Calculated properties

| Compound | Space group | Case | Functional | Remark | Result |
|---|---|---|---|---|---|
| Sn2Cd2MgSe5 | R-3m, #166 | - | SevenNet-l3i5 (machine-learned potential) | - | elastic stiffness constant C44 25.26 GPa; Hill-averaged Poisson ratio 0.324; longitudinal sound velocity vl (polycrystalline) 3.832 km s⁻¹; transverse elastic wave velocity in the polycrystal 1.955 km s⁻¹; Debye temperature from elastic constants 223.7 K |
| SnSrS2 | Amm2, #38 | - | HSE | doubtful: it includes the strain energy of another functional's geometry | E_f -1.32 eV/atom |
| RbICl6 | R-3m, #166 | - | HSE06+BSE | - | lowest direct exciton binding energy 0.789 eV; lowest dipole-allowed exciton energy 1.804 eV |
| InPSTe2 | Imm2, #44 | at 0.5 GPa | GGA-PBEsol | doubtful: it relaxed to a cell whose proportions differ from the given one's by over 8% | cell volume per atom 24.8 Å³/atom |
| Cu2Rh5Mn | I4/mmm, #139 | - | MACE-MPA-0 (machine-learned potential) | - | E_f -0.03 eV/atom |
| oxygen | Cmcm, #63 | - | HSE06+D3(BJ) | - | computed electronic band gap 1.94 eV |
| Co3FeSc2 | R-3m, #166 | - | r²SCAN | doubtful | elastic stiffness constant C44 40.41 GPa; orbital magnetic moment μL of the most magnetic species 0.038 μ_B; Hill-averaged Poisson ratio 0.361; longitudinal sound velocity vl (polycrystalline) 5.495 km s⁻¹; transverse elastic wave velocity in the polycrystal 2.561 km s⁻¹; Debye temperature from elastic constants 357.1 K |
| HfClI3 | P6_3mc, #186 | - | r²SCAN | doubtful: it includes the strain energy of another functional's geometry | E_f -1.40 eV/atom |
| Mn2NiS4 | C2/m, #12 | - | PET-OMat-S (machine-learned potential) | not the ground state | shear modulus (VRH average) 51.03 GPa; Young's modulus E in the Hill approximation 131.2 GPa; Hill-averaged Poisson ratio 0.286; longitudinal sound velocity vl (polycrystalline) 5.880 km s⁻¹; transverse elastic wave velocity in the polycrystal 3.221 km s⁻¹; Debye temperature from elastic constants 440.4 K |
| Ba3SiSe | Imma, #74 | - | r²SCAN | - | E_f -1.07 eV/atom |
| Bi3PbO7 | C222_1, #20 | - | r²SCAN | doubtful: the average over energy may be far from the value at the Fermi level itself, and can even change the other way | density of states within about 0.4 eV of the Fermi energy 0.286 states/eV per atom |
| BaTiSe3 | P4mm | - | SOGGA | - | E_f -1.43 eV/atom |
| Ir8Mo | I4/mmm, #139 | - | GGA-PBEsol | - | cell volume per atom 14.1 Å³/atom |
| PdCrSe4 | P2/m | - | HSE | - | density of states within about 0.2 eV of the Fermi energy 0.275 states/eV per atom; electron spin polarization in an energy window around EF 21.54 %; max. atomic spin moment ms 3.076 μ_B |
| NiPtCo4Fe4 | Amm2, #38 | -4.5% uniaxial strain along [001] | r²SCAN | - | magnetic moment 1.93 μ_B/atom |
| MnPdSrGe2 | I-4m2, #119 | - | MACE-MPA-0 (machine-learned potential) | - | shear modulus (VRH average) 35.38 GPa; Young's modulus E in the Hill approximation 90.91 GPa; elastic stiffness constant C11 120.4 GPa; elastic stiffness constant C12 27.08 GPa; elastic stiffness constant C13 58.94 GPa; elastic stiffness constant C33 104.7 GPa |
| Cu2HgTiS4 | I-42m | +1.5% uniaxial strain along [100] | GGA-PBEsol | - | computed electronic band gap 0.30 eV |
| Ni3PdTi2ZrP4 | Pm, #6 | -1.5% biaxial strain in the (001) plane | r²SCAN | - | cell volume per atom 13.9 Å³/atom |
| ordered MnRu2Sb0.25As0.75 | Pm-3m, #221 | - | GGA-PBEsol | - | cell volume per atom 13.6 Å³/atom |
| Mn2BaSi2 | I4/mmm, #139 | - | GGA-PBEsol | without LO-TO splitting | top zone-centre optical mode 377 cm^-1 |
| C18H10Cl2 | P-1, #2 | at 1 GPa | rVV10 | doubtful: the cell isn't fully relaxed | computed Eg^dir 1.068 eV |
| PuNTe | P4/nmm, #129 | - | LDA | - | density of states within about 0.2 eV of the Fermi energy 1.871 states/eV per atom; electron spin polarization in an energy window around EF 79.45 %; max. atomic spin moment ms 3.323 μ_B |
| ordered Cd0.625Hg0.375Se0.75Te0.25 | R3m, #160 | -0.75% uniaxial strain along [1-100] | MACE-MPA-0 (machine-learned potential) | - | cell volume per atom 32.2 Å³/atom |
| ZrTi2SrO6 | P4/mmm, #123 | - | TPSS | doubtful: it includes the strain energy of another functional's geometry | E_f -2.84 eV/atom |